Simulation summary

vdW-DF2 run on orthorhombic Al2Co3Cu3 in Amm2, No. 38 (remark: doubtful: it includes the strain energy of another functional's geometry) finished: formation energy = -0.07 eV atom⁻¹
HSE06 run on tetragonal BaMgP2Zn5 in P4/mmm, No. 123 (remark: doubtful: it includes the strain energy of another functional's geometry) finished: formation energy = -0.32 eV atom⁻¹
LDA run on monoclinic AsCdP in C2, No. 5 finished: formation energy = -0.04 eV atom⁻¹
PET-OMAD-S (machine-learned potential) run on tetragonal LaLi2Si2 in P4/mmm, No. 123 finished: formation energy = -0.46 eV atom⁻¹
HSE06 run on tetragonal Lu2O2Sb in I4/mmm, No. 139 (remark: doubtful: it includes the strain energy of another functional's geometry) finished: formation energy = -2.79 eV atom⁻¹
r2SCAN+D4 run on monoclinic C5H8NO3PSe in P21/c, No. 14 (remark: doubtful: it includes the strain energy of another functional's geometry) finished: formation energy = -0.58 eV atom⁻¹
optB88-vdW run on TaRhCu2Ni2 in Imm2 (remark: doubtful: it includes the strain energy of another functional's geometry) finished: formation energy = -0.18 eV atom⁻¹
r2SCAN+rVV10 run on Y4CoNi3Ga8 in Cm finished: formation energy = -0.67 eV atom⁻¹
BLYP run on trigonal CdHg2Te3 in P-3m1, No. 164 finished: formation energy = -0.22 eV atom⁻¹
r2SCAN+D3(BJ)-ATM run on rhombohedral C4OZr5 in R-3m, No. 166 finished: formation energy = -1.46 eV atom⁻¹
SCAN+rVV10 run on rhombohedral CrN4V3 in R-3m, No. 166 (remark: doubtful: it includes the strain energy of another functional's geometry) finished: formation energy = -1.18 eV atom⁻¹
HSE06+D3(BJ) run on rhombohedral NbS2 (niobium(IV) sulfide) in R-3m, No. 166 finished: formation energy = -1.21 eV atom⁻¹ [measured: NbS2 (phase not stated): formation enthalpy = -356 kJ/mol (298.15 K)]